Computed values

Calculations on the band of the symmetric N-H stretch of hydrogen-bonded NH2 bonded to Si (one mode per cell) at the reacting site before the step N-MoCl4* + NH3 → N-MoCl3(NH2)* + HCl (earlier: MoCl5 binds at N-H and loses Cl as HCl; one surface proton had also moved) on NH2/NH-terminated β-Si3N4(0001) (6.0 NH2 nm⁻², 6.0 NH nm⁻²) (1.5 nm² supercell) with r²SCAN+rVV10 (remark: such values missed their lab check in r2SCAN+rVV10; rough for a hydrogen-bonded group) yield a Morse estimate of the anharmonic vibrational wave number of 3307 cm-1. Calculations on C2H2 adsorbed on the NiSi (010) facet terminated by nickel and silicon (b axis shortest, c axis longest) with detailed balance with unit sticking on rev-vdW-DF2 (remark: this method missed its lab check on binding energies) yield a common logarithm of the desorption rate coefficient k_des in s⁻¹ at 200 °C of -11.5, a common logarithm of the desorption rate coefficient k_des in s⁻¹ at 300 °C of -6.5 and a common logarithm of the desorption rate coefficient k_des in s⁻¹ at 400 °C of -3.0. With optB88-vdW//rev-vdW-DF2, we obtain for the reaction Ti(NH2)F* → Ti(HF)(NH)* on N/Ti-terminated TiN(100) (remark: the same calculation in rev-vdW-DF2 missed its lab check; probably too high; only an estimate, as no saddle converged; a reactant or product has no intact minimum) an activation energy from the adsorbed reactant of 3.02 eV. Calculations on a vacancy of O next to a vacancy of O in monoclinic ZrO2 in P21/c (charge -1, spin 1/2, on the O site with 4 Zr at a mean 2.21 Å and the O site with 4 Zr at a mean 2.21 Å, about Ci symmetry, nucleus: Zr with 6 O at 2.05 to 2.26 Å, 3.46 Å from the atom with the most spin, mean of 2 alike) with HSE06 (remark: not checked against measurements) yield a ⁹¹Zr quadrupole coupling constant CQ of -37.8 MHz and a ηQ of 0.15.